We ran PET-MAD-S 1.6 (machine-learned potential) on Na2Au2TeSe in P4mm (at 1 GPa) and found that its lowest zone-centre optic mode frequency (negative when imaginary) is -61.57 cm⁻¹.
When PdNiGeSi in Pmn21 is calculated with PET-OMat-S (machine-learned potential), the lowest zone-centre optic mode frequency (negative when imaginary) is 93.10 cm⁻¹.
When PtIr2NiSi4 in Pm is calculated with MACE-MPA-0 (machine-learned potential), the lowest zone-centre optic mode frequency (negative when imaginary) is 68.63 cm⁻¹.
When hexagonal NiB in P6_3/mmc is calculated with DFT-PBE, the lowest zone-centre optic mode frequency (negative when imaginary) is 242.2 cm⁻¹.
We ran PW91 on wurtzite InN in P6_3mc and found that its lowest zone-centre optic mode frequency (negative when imaginary) is 81.25 cm⁻¹.
When monoclinic MgTiTa2O8 in P2 is calculated with MACE-MPA-0 (machine-learned potential), the lowest zone-centre optic mode frequency (negative when imaginary) is 82.63 cm⁻¹.
We ran DFT-PBEsol on LaNi2Ge2 in I4/mmm and found that its lowest zone-centre optic mode frequency (negative when imaginary) is 20.72 cm⁻¹.
When RuIn2 in Fddd is calculated with DFT-PBEsol, the lowest zone-centre optic mode frequency (negative when imaginary) is 42.27 cm⁻¹.